DFT results

formula & symmetry & case & experimental value & method & remark & result \\
\hline
tetragonal LiNbO$_3$ (lithium niobate) & P4mm & - & LiNbO3 (trigonal, R3c): density 4.64 g/cm³ (X-ray density) & DFT (PBE) & - & crystallographic density D$_x$ 3.816 g/cm3; mean NN distance 1.929 Å; cell parameter a 3.921 Å; c-axis length 4.184 Å; minimum distance from Nb to any other atom 1.783 Å \\
MgCu2-type ThRu$_2$ & - & - & a = 7.649 Å (MgCu2 type) & DFT (r2SCAN) & - & crystallographic density D$_x$ 12.96 g/cm3; mean NN distance 2.854 Å; cell parameter a 7.634 Å; average of the 6 shortest interatomic distances from the Ru site 2.699 Å \\
orthorhombic InBPAs & Pmm2 & - & - & DFT (PBEsol) & - & crystallographic density D$_x$ 5.133 g/cm3; mean NN distance 2.197 Å \\
rhombohedral LuGaAl$_2$O$_6$ & R3 & - & - & DFT (PBEsol) & - & crystallographic density D$_x$ 6.579 g/cm3; mean NN distance 1.921 Å; cell parameter a 5.034 Å; c-axis length 13.62 Å; average of the 6 shortest interatomic distances from the Lu site 2.223 Å \\
TiNbGeSi3 & C222 & - & - & DFT (PBEsol) & - & crystallographic density D$_x$ 5.689 g/cm3; mean NN distance 2.558 Å; cell parameter a 4.820 Å; unit-cell parameter b 8.654 Å; c-axis length 8.332 Å; average of the 10 shortest interatomic distances from the Nb site 2.705 Å \\
trigonal Ta$_2$W$_2$SSe$_7$ & P3m1 & - & - & PBE+D3(BJ) & - & crystallographic density D$_x$ 8.982 g/cm3; mean NN distance 2.543 Å; cell parameter a 3.334 Å; c-axis length 25.24 Å; average of the 6 shortest interatomic distances from the Ta site 2.576 Å \\
cubic NbMn$_2$Al & Fm-3m & - & - & DFT (PBEsol) & - & crystallographic density D$_x$ 7.325 g/cm3; mean NN distance 2.567 Å; cell parameter a 5.928 Å; average of the 8 shortest interatomic distances from the Nb site 2.567 Å \\
orthorhombic CuSn$_4$ & Ccce & - & - & DFT (PBE) & - & crystallographic density D$_x$ 7.297 g/cm3; mean NN distance 2.794 Å; cell parameter a 6.451 Å; unit-cell parameter b 11.90 Å; c-axis length 6.386 Å; average of the 8 shortest interatomic distances from the Cu site 2.811 Å \\
rhombohedral KSbO$_2$ & R-3m & - & - & DFT (PBE) & - & crystallographic density D$_x$ 4.694 g/cm3; mean NN distance 2.492 Å; cell parameter a 3.545 Å; c-axis length 18.81 Å; average of the 6 shortest interatomic distances from the Sb site 2.393 Å \\
rhombohedral ordered CdS$_{0.5}$Se$_{0.5}$ & R-3m & - & - & DFT (PBE) & - & crystallographic density D$_x$ 6.260 g/cm3; mean NN distance 2.796 Å; cell parameter a 3.976 Å; c-axis length 19.52 Å; average of the 6 shortest interatomic distances from the Cd site 2.814 Å \\
NbSiC2 & P3m1 & - & - & DFT (PBEsol) & - & crystallographic density D$_x$ 4.976 g/cm3; mean NN distance 1.956 Å; cell parameter a 3.194 Å; c-axis length 21.90 Å; average of the 4 shortest interatomic distances from the Nb site 2.063 Å \\
cubic CaPbO$_3$ (calcium metaplumbate) & Pm-3m & - & - & DFT (PBEsol) & - & crystallographic density D$_x$ 6.630 g/cm3; mean NN distance 2.273 Å; cell parameter a 4.197 Å; average of the 12 shortest interatomic distances from the Ca site 2.968 Å \\
Co3Fe & Pm-3m & - & - & DFT (PBEsol) & - & crystallographic density D$_x$ 9.111 g/cm3; mean NN distance 2.466 Å; cell parameter a 3.487 Å; average of the 12 shortest interatomic distances from the Co site 2.466 Å \\
orthorhombic KSbCuO$_3$ & Imm2 & - & - & DFT (PBEsol) & - & crystallographic density D$_x$ 5.509 g/cm3; mean NN distance 2.042 Å; cell parameter a 3.506 Å; unit-cell parameter b 3.883 Å; c-axis length 12.06 Å; mean distance between the Sb site and its first-shell neighbors 2.030 Å \\
trigonal Ge$_2$BiGaTe$_5$ & P3m1 & P3m1-type order, 10% pairs of dissimilar atoms & - & rev-vdW-DF2 & - & crystallographic density D$_x$ 6.729 g/cm3; mean NN distance 2.907 Å; cell parameter a 4.190 Å; c-axis length 34.47 Å \\
cubic K$_2$TaNbO$_6$ & Fm-3m & - & - & DFT (PBEsol) & - & crystallographic density D$_x$ 5.900 g/cm3; mean NN distance 2.154 Å; cell parameter a 7.960 Å; average of the 3 shortest interatomic distances from the K site 2.814 Å \\
monoclinic MnCoOS & Cm & - & - & DFT (PBE) & - & crystallographic density D$_x$ 4.904 g/cm3; mean NN distance 2.006 Å; cell parameter a 5.973 Å; unit-cell parameter b 3.297 Å; c-axis length 5.601 Å; lattice parameter β (conventional cell) 96.14 deg \\
β-brass (CuZn) & Pm-3m & - & density 8.32 g/cm³ (zhanghengite, calculated from X-ray cell), a = 2.94 Å (β', B2, phase below 450 °C) & DFT (PBEsol) & - & crystallographic density D$_x$ 8.690 g/cm3; mean NN distance 2.520 Å; cell parameter a 2.910 Å; average of the 8 shortest interatomic distances from the Cu site 2.520 Å \\
rhombohedral Li$_2$BiNbO$_6$ & R-3 & - & - & DFT-LDA & - & crystallographic density D$_x$ 6.280 g/cm3; mean NN distance 1.939 Å; cell parameter a 5.149 Å; c-axis length 14.23 Å; average of the 6 shortest interatomic distances from the Bi site 2.092 Å \\
tetragonal FeO (iron(II) oxide) & P4$_2$/mmc & - & FeO (wuestite, Fm-3m): density 6 g/cm³ & DFT (PBE) & not the ground state & crystallographic density D$_x$ 5.825 g/cm3; mean NN distance 1.915 Å; cell parameter a 2.797 Å; c-axis length 5.234 Å; minimum distance from Fe to any other atom 1.915 Å \\
orthorhombic Th$_3$Cd$_5$ & Cmcm & - & - & DFT (r2SCAN) & - & crystallographic density D$_x$ 9.671 g/cm3; mean NN distance 3.045 Å; cell parameter a 10.32 Å; unit-cell parameter b 7.831 Å; c-axis length 10.69 Å; mean distance between the Cd site and its first-shell neighbors 3.254 Å \\
trigonal MgPb$_2$S$_2$Se & P3m1 & - & - & DFT (PBEsol) & - & crystallographic density D$_x$ 5.294 g/cm3; mean NN distance 2.648 Å; cell parameter a 4.095 Å; c-axis length 12.56 Å; average of the 4 shortest interatomic distances from the Pb site 2.881 Å \\
orthorhombic AlGaPAs & Fmm2 & - & - & DFT (PBEsol) & - & crystallographic density D$_x$ 3.911 g/cm3; mean NN distance 2.393 Å; cell parameter a 7.863 Å; unit-cell parameter b 7.865 Å; c-axis length 22.25 Å \\
Sr4GeBr4 & P-43m & - & - & DFT (PBEsol) & - & crystallographic density D$_x$ 3.450 g/cm3; mean NN distance 3.054 Å; cell parameter a 7.097 Å; average of the 5 shortest interatomic distances from the Sr site 3.085 Å \\
orthorhombic NiTaO$_4$ & Cmmm & - & - & DFT (PBE) & - & crystallographic density D$_x$ 7.651 g/cm3; mean NN distance 1.965 Å; cell parameter a 6.436 Å; unit-cell parameter b 6.784 Å; c-axis length 3.018 Å; average of the 6 shortest interatomic distances from the Ni site 1.988 Å \\
cubic Nb$_3$VC$_4$ & Pm-3m & - & - & DFT (PBEsol) & - & crystallographic density D$_x$ 7.445 g/cm3; mean NN distance 2.192 Å; cell parameter a 4.384 Å; average of the 6 shortest interatomic distances from the Nb site 2.192 Å \\
L10 NiCu & - & - & - & DFT (PBE) & - & crystallographic density D$_x$ 8.938 g/cm3; mean NN distance 2.508 Å; cell parameter a 2.508 Å; c-axis length 3.609 Å; average of the 12 shortest interatomic distances from the Cu site 2.523 Å \\
monoclinic Li$_2$ScBiS$_4$ & C2/m & - & - & DFT (PBEsol) & - & crystallographic density D$_x$ 4.297 g/cm3; mean NN distance 2.617 Å; cell parameter a 12.33 Å; unit-cell parameter b 3.777 Å; c-axis length 6.674 Å; lattice parameter β (conventional cell) 99.90 deg \\
trigonal ScAl$_3$B$_2$N$_6$ & P3m1 & - & - & rev-vdW-DF2 & - & crystallographic density D$_x$ 3.327 g/cm3; mean NN distance 1.748 Å; cell parameter a 2.994 Å; c-axis length 14.89 Å; average of the 3 shortest interatomic distances from the Sc site 1.988 Å \\
monoclinic SnGeBi$_2$Sb$_2$Se$_8$ & P2 & - & - & DFT (PBE) & - & crystallographic density D$_x$ 6.047 g/cm3; mean NN distance 2.747 Å; cell parameter a 7.084 Å; unit-cell parameter b 8.596 Å; c-axis length 7.097 Å; lattice parameter β (conventional cell) 109.3 deg \\
orthorhombic SbTaSe$_4$ & Cmmm & - & - & DFT (PBEsol) & - & crystallographic density D$_x$ 6.514 g/cm3; mean NN distance 2.587 Å; cell parameter a 9.107 Å; unit-cell parameter b 9.207 Å; c-axis length 3.761 Å; average of the 6 shortest interatomic distances from the Sb site 2.787 Å \\
monoclinic ordered Ga$_{0.5}$Al$_{0.5}$N & Cm & - & - & DFT (PBE) & - & crystallographic density D$_x$ 4.616 g/cm3; mean NN distance 1.919 Å \\